Calculated properties

- one H sitting in an O vacancy of amorphous Ga-Zn oxide having Ga:Zn = 2:1, averaged over sites: HSE06 (relaxed in HSE06) + transition-state theory with r2SCAN prefactors (remark: a learned potential made the glass; not checked against measurements) lg(k/s⁻¹) at 100 °C of the lowest-barrier reaction turning metal-bound H into hydroxyl, q = +1 -3.9, lg(k/s⁻¹) at 250 °C of the lowest-barrier reaction turning metal-bound H into hydroxyl, q = +1 0.9, lg(k/s⁻¹) at 400 °C of the lowest-barrier reaction turning metal-bound H into hydroxyl, q = +1 3.6
- O vacancy occupied by two H in amorphous In-Zn oxide with In:Zn = 1:3, averaged over sites: HISS + transition-state theory with r2SCAN prefactors (remark: a learned potential made the glass; not checked against measurements; in r2SCAN it would probably ionise first at some sites; a larger cell would probably lower r2SCAN's barrier at some sites) lg of the lowest-barrier 2 metal–H → metal–H + hydroxyl rate in s⁻¹, 0 charge state, 100 °C -6.1, lg of the lowest-barrier 2 metal–H → metal–H + hydroxyl rate in s⁻¹, 0 charge state, 250 °C -0.7, lg of the lowest-barrier 2 metal–H → metal–H + hydroxyl rate in s⁻¹, 0 charge state, 400 °C 2.4
- interstitial H2 in a-InGaZnO with In:Ga:Zn = 3:1:1, mean of void-adjacent sites: HSE06 (relaxed in HSE06) + transition-state theory with r2SCAN prefactors (remark: a learned potential made the glass; not checked against measurements) log10 of the lowest-barrier hop's rate per second, charge 0, H2 moving to another site, at 100 °C -2.8, log10 of the lowest-barrier hop's rate per second, charge 0, H2 moving to another site, at 250 °C 1.5, log10 of the lowest-barrier hop's rate per second, charge 0, H2 moving to another site, at 400 °C 3.8
- O vacancy occupied by two H in amorphous Ga-Zn oxide with Ga:Zn = 5:1, averaged over sites: HISS + transition-state theory with r2SCAN prefactors (remark: a learned potential made the glass; not checked against measurements) log10(rate/s⁻¹) at T = 100 °C, metal-bound H hopping to another metal by the lowest-barrier path, charge 0 0.3, log10(rate/s⁻¹) at T = 250 °C, metal-bound H hopping to another metal by the lowest-barrier path, charge 0 3.9, log10(rate/s⁻¹) at T = 400 °C, metal-bound H hopping to another metal by the lowest-barrier path, charge 0 5.9
- O-site vacancy in amorphous quaternary In–Ga–Zn–O, In:Ga:Zn = 3:2:1, averaged over sites: HSE06 + transition-state theory with r2SCAN prefactors (remark: a learned potential made the glass; not checked against measurements) log10(k/s⁻¹) for the lowest-barrier vacancy jump at 100 °C, q = +2 4.4, log10(k/s⁻¹) for the lowest-barrier vacancy jump at 250 °C, q = +2 6.7, log10(k/s⁻¹) for the lowest-barrier vacancy jump at 400 °C, q = +2 8.2
- O vacancy holding two H in amorphous In-Ga-Zn oxide (In:Ga:Zn = 1:1:4), averaged over sites: DD-PBE0 + transition-state theory with r2SCAN prefactors (remark: a learned potential made the glass; not checked against measurements) lg of the lowest-barrier 2 metal–H → metal–H + hydroxyl rate in s⁻¹, 0 charge state, 100 °C -7.7, lg of the lowest-barrier 2 metal–H → metal–H + hydroxyl rate in s⁻¹, 0 charge state, 250 °C -1.9, lg of the lowest-barrier 2 metal–H → metal–H + hydroxyl rate in s⁻¹, 0 charge state, 400 °C 1.4
- interstitial H in amorphous InGaZnO4 of low density (5.53 g/cm³), mean over sites: DD-PBE0 + transition-state theory with r2SCAN prefactors (remark: a learned potential made the glass; not checked against measurements) order of magnitude (log10) of the per-second rate at which the proton moves to another O by its lowest-barrier hop at 100 °C, charge state +1 4.8, order of magnitude (log10) of the per-second rate at which the proton moves to another O by its lowest-barrier hop at 250 °C, charge state +1 7.1, order of magnitude (log10) of the per-second rate at which the proton moves to another O by its lowest-barrier hop at 400 °C, charge state +1 8.3
- an interstitial H2 molecule in amorphous Ga-Zn oxide (Ga:Zn = 1:1), mean over sites beside voids: DD-PBE0 + transition-state theory with r2SCAN prefactors (remark: a learned potential made the glass; not checked against measurements) log10 of the lowest-barrier hop rate per second, H2 → H on metal + hydroxyl, charge 0, 100 °C 3.2, log10 of the lowest-barrier hop rate per second, H2 → H on metal + hydroxyl, charge 0, 250 °C 5.7, log10 of the lowest-barrier hop rate per second, H2 → H on metal + hydroxyl, charge 0, 400 °C 7.0
- O vacancy holding two H in amorphous In-Ga-Zn oxide (In:Ga:Zn = 2:1:1), averaged over sites: DD-PBE0 + transition-state theory with r2SCAN prefactors (remark: a learned potential made the glass; not checked against measurements) lg of the lowest-barrier 2 metal–H → metal–H + hydroxyl rate in s⁻¹, 0 charge state, 100 °C 0.6, lg of the lowest-barrier 2 metal–H → metal–H + hydroxyl rate in s⁻¹, 0 charge state, 250 °C 4.1, lg of the lowest-barrier 2 metal–H → metal–H + hydroxyl rate in s⁻¹, 0 charge state, 400 °C 6.2
- O vacancy occupied by two H in amorphous In-Ga oxide with In:Ga = 1:5, averaged over sites: HSE06 (relaxed in HSE06) + transition-state theory with r2SCAN prefactors (remark: a learned potential made the glass; not checked against measurements) lg of the lowest-barrier 2 metal–H → metal–H + hydroxyl rate in s⁻¹, 0 charge state, 100 °C -1.6, lg of the lowest-barrier 2 metal–H → metal–H + hydroxyl rate in s⁻¹, 0 charge state, 250 °C 2.5, lg of the lowest-barrier 2 metal–H → metal–H + hydroxyl rate in s⁻¹, 0 charge state, 400 °C 4.9
- H interstitial in amorphous In-Ga-O (In:Ga = 1:1), averaged over sites: DD-PBE0 + transition-state theory with r2SCAN prefactors (remark: a learned potential made the glass; not checked against measurements; in r2SCAN it would probably ionise first at some sites) log10(rate/s⁻¹) at T = 100 °C, metal-bound H hopping to another metal by the lowest-barrier path, charge -1 2.1, log10(rate/s⁻¹) at T = 250 °C, metal-bound H hopping to another metal by the lowest-barrier path, charge -1 5.2, log10(rate/s⁻¹) at T = 400 °C, metal-bound H hopping to another metal by the lowest-barrier path, charge -1 7.0
- interstitial H in amorphous In-Zn oxide (In:Zn = 1:5), mean over sites: DD-PBE0 + transition-state theory with r2SCAN prefactors (remark: a learned potential made the glass; not checked against measurements; in r2SCAN it would probably ionise first at some sites; a larger cell would probably lower r2SCAN's barrier at some sites) log10(rate/s⁻¹) at T = 100 °C, metal-bound H hopping to another metal by the lowest-barrier path, charge -1 0.1, log10(rate/s⁻¹) at T = 250 °C, metal-bound H hopping to another metal by the lowest-barrier path, charge -1 3.9, log10(rate/s⁻¹) at T = 400 °C, metal-bound H hopping to another metal by the lowest-barrier path, charge -1 6.0
- O vacancy holding two H in amorphous In-Ga-Zn oxide (In:Ga:Zn = 2:3:1), averaged over sites: r2SCAN + transition-state theory (remark: a learned potential made the glass; not checked against measurements) lg of the lowest-barrier 2 metal–H → metal–H + hydroxyl rate in s⁻¹, 0 charge state, 100 °C -4.2, lg of the lowest-barrier 2 metal–H → metal–H + hydroxyl rate in s⁻¹, 0 charge state, 250 °C 0.8, lg of the lowest-barrier 2 metal–H → metal–H + hydroxyl rate in s⁻¹, 0 charge state, 400 °C 3.6
- H interstitial in amorphous Ga-Zn-O (Ga:Zn = 1:5), averaged over sites: r2SCAN + transition-state theory (remark: a learned potential made the glass; not checked against measurements) order of magnitude (log10) of the per-second rate at which the proton moves to another O by its lowest-barrier hop at 100 °C, charge state +1 4.0, order of magnitude (log10) of the per-second rate at which the proton moves to another O by its lowest-barrier hop at 250 °C, charge state +1 6.6, order of magnitude (log10) of the per-second rate at which the proton moves to another O by its lowest-barrier hop at 400 °C, charge state +1 8.0
- interstitial H in amorphous In-Zn oxide (In:Zn = 1:2), mean over sites: DD-PBE0 + transition-state theory with r2SCAN prefactors (remark: a learned potential made the glass; not checked against measurements; only 5 of 28 sites gave a value; in r2SCAN it would probably ionise first at some sites; a larger cell would probably lower r2SCAN's barrier at most sites) lg(k/s⁻¹) at 100 °C of the lowest-barrier reaction turning metal-bound H into hydroxyl, q = -1 0.0, lg(k/s⁻¹) at 250 °C of the lowest-barrier reaction turning metal-bound H into hydroxyl, q = -1 3.8, lg(k/s⁻¹) at 400 °C of the lowest-barrier reaction turning metal-bound H into hydroxyl, q = -1 5.9
- O vacancy holding two H in amorphous In-Ga-Zn oxide (In:Ga:Zn = 1:4:1), averaged over sites: HISS + transition-state theory with r2SCAN prefactors (remark: a learned potential made the glass; not checked against measurements) common logarithm of the lowest-barrier rate per second for two H on metal sites combining into H2, q = 0, 100 °C -9.1, common logarithm of the lowest-barrier rate per second for two H on metal sites combining into H2, q = 0, 250 °C -2.7, common logarithm of the lowest-barrier rate per second for two H on metal sites combining into H2, q = 0, 400 °C 0.9